DFT results

r²SCAN+rVV10 predicts that Ba5Te4Se [Immm] has an electron density of states mass of 0.96 m_e, an effective density of conduction states at 300 K of 2.4e+19 per cm³, a distance to the next conduction band of 0.06 eV, a hole mass of 0.71 m_e, a hole density of states mass of 1.1 m_e and an effective density of valence states at 300 K of 2.9e+19 per cm³.

r2SCAN gives intermetallic Pd$_2$Pt$_3$Ag [P$\bar{3}$m1] a states at the Fermi level of 1.30 per eV per atom.

r2SCAN predicts that AgAl$_2$O(BO$_3$)$_2$ [C2] has an electron density of states mass of 9.0 m_e, an effective density of conduction states at 300 K of 6.8e+20 per cm³, a distance to the next conduction band of its spin of 4.57 eV, a distance to the conduction bottom of the other spin of 4.08 eV, a hole mass of 4.4 m_e and a hole density of states mass of 4.5 m_e.

r2SCAN predicts that Fe5Ni6Ir [Immm] has a mean Bader basin volume (Fe) of 10.5 Å³, a mean Bader basin volume (Ni) of 11.4 Å³ and a mean Bader basin volume (Ir) of 16.7 Å³.